PBEsol ΔSCF on r2SCAN+rVV10 geometries predicts that a C atom (bonded to 2 H, C and I) of intact adsorbed EtI on bare Ru(0001) (coverage 0.99 per nm²) (remark: not checked against measurements; at best metastable, as a reacted form is lower) has a core-level C 1s binding-energy shift (relative to C bonded to 2 H, C and I in gaseous EtI, after adding the adsorbate-free surface's work function) of -2.52 eV.